DFT results

According to DFT (PBEsol), a neutral Ti-on-Al antisite in Ti3Fe2Al (space group P4/mmm) (24-atom cell, from the pure elements) has a formation energy E_f of 0.59 eV.
At the optB88-vdW level, ZnCdSeTe(010) (space group Cc, monoclinic) (17.2 Å film) shows an electron affinity χ of 4.30 eV.
At the PET-OMat-S+D3(BJ) (machine-learned potential) level, gamma′-GaSe shows an isotropic shear modulus μ (Hill approximation) of 17.48 GPa, a VRH-averaged elastic modulus E of 44.13 GPa and a Poisson's ratio (Hill) of 0.262.
At the DFT (PBEsol) level, a silicon-for-thallium substitution (Si_{Tl}) (6-fold site) in Tl5Nb2S4Cl9 (space group Immm, orthorhombic) (1 in 10) shows a net spin magnetization integrated over the cell of 1 Bohr magnetons and a maximum site-projected spin moment of 0.300 Bohr magnetons.
According to MS-PBEl, a nitrogen-for-phosphorus substitution (N_{P}) in Ga3InP2As2 (space group P-4m2, tetragonal) (1 in 8) has a calculated max. energy gap near EF of 0.324 eV and a calculated HOMO-LUMO energy gap ΔEHL of 0.324 eV.
At the hybrid DFT (HSE06) level, CdK2Cl4(100) (space group C2/m, monoclinic) (17.2 Å film) shows an avg. NN distance rNN of 2.775 Å, a film thickness (nucleus to nucleus) of 15.10 Å and a shortest interatomic distance of 2.581 Å.
According to r²SCAN+D3(BJ), an antimony-for-selenium substitution (Sb_{Se}) (site 2 of 3) in Pt2HfS3Se3 (space group P3m1, trigonal) (1 in 12) has an energy of substitution of 2.59 eV.
At the DFT (PBEsol) level, the (010) surface of MgPb4Se5 (space group C2/m) (8.4 Å film) shows a calculated direct band gap of 1.206 eV.
At the DFT (PBEsol) level, Cr4Ru8Be3Sn (space group Pm-3m) shows a net magnetic moment μ of 0.16 Bohr magnetons per atom.
According to DFT (PBEsol), Ba4SrAu5 (space group P4/mmm) has a N(E) within ~0.4 eV of EF of 0.690 states/eV per atom.
According to hybrid DFT (HSE06), a neutral vacancy on the gallium sublattice (V_{Ga}) (site 1 of 3) in AlGa3P3Sb (space group Pmm2, orthorhombic) (32-atom cell) (remark: doubtful) has a calculated max. energy gap near EF of 0.522 eV.
At the SOGGA level, Y4BiTe3 (space group I4/mmm) (remark: doubtful: it includes the strain energy of another functional's geometry) shows a formation enthalpy of -1.26 eV atom⁻¹.
According to EV93, the (10-10) surface of YNiIn (space group P-62m) (12.7 Å film) has a calculated Eg of 0.00 eV.
At the DFT (PBEsol) level, Ru3RhAl4 (space group I4/mmm) shows a volume of 13.1 Å3/atom.
According to DFT (r2SCAN), a thin (110)-oriented layer of RhWTi2 (about 9 Å thick, with Hf for the outermost Ti) has a vacuum work function of 4.40 eV.
According to evGW@r²SCAN, Al3InP2Sb2 (space group P3m1, trigonal) has a calculated max. energy gap near EF of 1.165 eV and a calculated HOMO-LUMO energy gap ΔEHL of 1.165 eV.
At the r²SCAN+rVV10 level, Ni2B(110) (space group Fm-3m, cubic) (8.5 Å film) shows a N(E) within ~0.2 eV of EF of 0.428 states/eV per atom.
At the DFT (PBEsol) level, the (11-20) surface of InAl3PAs3 (space group R3m) (10.1 Å film) shows an electron affinity χ of 4.53 eV.
At the MACE-MPA-0 (machine-learned potential) level, MgY2MnB (space group P4/mmm) shows an incompressibility of 43 GPa.
According to DFT-LDA, a neutral vacancy on the antimony sublattice (V_{Sb}) in InSbTe2 (space group P4/mmm, tetragonal) (32-atom cell, from the pure elements) (remark: doubtful) has a formation energy E_f of 0.06 eV.
At the hybrid DFT (HSE06) level, Ni3CoFe2(010) (space group Cmmm, orthorhombic) (10.4 Å film) shows a net magnetic moment μ of 1.81 Bohr magnetons per atom.
At the DFT (PBEsol) level, a hafnium-for-niobium substitution (Hf_{Nb}) in GaZn3Nb2 (space group R-3m, rhombohedral) (1 in 8) shows a N(E) within ~0.4 eV of EF of 0.475 states/eV per atom.
At the MACE-MPA-0 (machine-learned potential) level, a carbon-for-sulfur substitution (C_{S}) in Ag4TeO4S (space group P213, cubic) (1 in 4) shows an energy of substitution of 2.94 eV.
At the DFT (r2SCAN) level, zircon-type CrEuO4(110) (7.7 Å film) shows a calculated Eg of 0.00 eV.